Calculated properties

hydroxylated monoclinic HfO2(-111), with 2.3 terminal OH, 2.3 bridging OH and 2.3 H2O per nm², recoil ejection of Hf from the surface, kick along the outward normal to the Hf atom, which has 6 Hf-O bonds to the surface and lies 2.31 Å below the highest atom, 1.31 nm² cell at 0 K, one trajectory after a recoil of 20.85 eV, the departing fragment being the kicked atoms with any ligands that hung on them, less any that have broken away
functional: r2SCAN molecular dynamics
remark: may be off, as the trajectory didn't conserve energy well
Δz(t = 122.8 fs) of the outgoing fragment: 3.51 Å
Δz(t = 155.8 fs) of the outgoing fragment: 4.00 Å
Δz(t = 194.89 fs) of the outgoing fragment: 4.51 Å
Δz(t = 249.37 fs) of the outgoing fragment: 5.00 Å
Δz(t = 298.88 fs) of the outgoing fragment: 5.50 Å
Δz(t = 346.42 fs) of the outgoing fragment: 6.00 Å

HF-modified (5.2 nm⁻²) reconstructed a-InGaZnO4 surface with OH, recoil ejection of Zn(OH2) from the surface, kick along the outward normal to the group Zn(OH2) as a whole, which has 2 Zn-O and 2 Zn-F bonds to the surface and whose Zn lies 2.09 Å below the highest atom, 1.16 nm² cell at 0 K, one trajectory after a recoil of 14.45 eV, the departing fragment being the kicked atoms with any ligands that hung on them, less any that have broken away
functional: r2SCAN molecular dynamics
remark: may be off, as the trajectory didn't conserve energy well; a learned potential made the glass
Δz(t = 8.8 fs) of the outgoing fragment: 0.51 Å
Δz(t = 17.8 fs) of the outgoing fragment: 1.01 Å
Δz(t = 28.3 fs) of the outgoing fragment: 1.55 Å
Δz(t = 38.8 fs) of the outgoing fragment: 2.03 Å
Δz(t = 52.3 fs) of the outgoing fragment: 2.55 Å
Δz(t = 68.8 fs) of the outgoing fragment: 3.03 Å

fluorinated α-Al2O3(1-102), with 8.2 terminal F and 8.2 bridging F per nm², recoil ejection of AlF from the surface, kick along the outward normal to the group AlF as a whole with ligands that it shared with its neighbours, which has 5 Al-O and 2 F-Al bonds to the surface and whose Al lies 3.19 Å below the highest atom, 1.22 nm² cell at 0 K, one trajectory after a recoil of 21.16 eV, the departing fragment being the kicked atoms with any ligands that hung on them, less any that have broken away
functional: r2SCAN molecular dynamics
Δz(t = 59.94 fs) of the outgoing fragment: 3.56 Å
Δz(t = 72.04 fs) of the outgoing fragment: 4.02 Å
Δz(t = 87.09 fs) of the outgoing fragment: 4.54 Å
Δz(t = 105.87 fs) of the outgoing fragment: 5.01 Å
Δz(t = 122.83 fs) of the outgoing fragment: 5.50 Å
Δz(t = 140.15 fs) of the outgoing fragment: 6.01 Å

β-Si3N4(10-10), initially bare, with 2 N replaced by 3 O at 6.0 per nm², recoil ejection of SiO3 from the surface, kick along the outward normal to the group SiO3 as a whole with ligands that it shared with its neighbours, which has 1 Si-O and 3 O-Si bonds to the surface and whose Si lies 2.42 Å below the highest atom, 1.32 nm² cell at 0 K, one trajectory after a recoil of 29.67 eV, the departing fragment being the kicked atoms with any ligands that hung on them, less any that have broken away
functional: r2SCAN molecular dynamics
Δz(t = 6.35 fs) of the outgoing fragment: 0.54 Å
Δz(t = 13.17 fs) of the outgoing fragment: 1.05 Å
Δz(t = 20.13 fs) of the outgoing fragment: 1.50 Å
Δz(t = 29.11 fs) of the outgoing fragment: 2.01 Å
Δz(t = 39.53 fs) of the outgoing fragment: 2.51 Å
Δz(t = 53.08 fs) of the outgoing fragment: 3.00 Å

surface obtained by adding 3.6 H atoms per nm² to bare Mo(110), recoil ejection of MoH from the surface, kick along the outward normal to the group MoH as a whole with ligands that it shared with its neighbours, which has 10 Mo-Mo and 2 H-Mo bonds to the surface and whose Mo lies 1.07 Å below the highest atom, 0.84 nm² cell at 0 K, one trajectory after a recoil of 8.011 eV, the departing fragment being the kicked atoms with any ligands that hung on them, less any that have broken away
functional: r2SCAN molecular dynamics
Δz(t = 13.99 fs) of the outgoing fragment: 0.54 Å
Δz(t = 27.19 fs) of the outgoing fragment: 1.01 Å
Δz(t = 42.59 fs) of the outgoing fragment: 1.50 Å
Δz(t = 62.39 fs) of the outgoing fragment: 2.05 Å
Δz(t = 82.19 fs) of the outgoing fragment: 2.51 Å
Δz(t = 108.59 fs) of the outgoing fragment: 3.01 Å

monolayer of MoS2, then modified (S replaced by F: 8.6 per nm²), recoil ejection of MoF from the surface, kick along the outward normal to the group MoF as a whole with ligands that it shared with its neighbours, which has 3 Mo-S, 2 Mo-F and 2 F-Mo bonds to the surface and whose Mo lies 1.90 Å below the highest atom, 1.40 nm² cell at 0 K, one trajectory after a recoil of 10.65 eV, the departing fragment being the kicked atoms with any ligands that hung on them, less any that have broken away
functional: r2SCAN molecular dynamics
Δz(t = 140.5 fs) of the outgoing fragment: 3.54 Å
Δz(t = 172.87 fs) of the outgoing fragment: 4.03 Å
Δz(t = 215.37 fs) of the outgoing fragment: 4.51 Å
Δz(t = 260.43 fs) of the outgoing fragment: 5.01 Å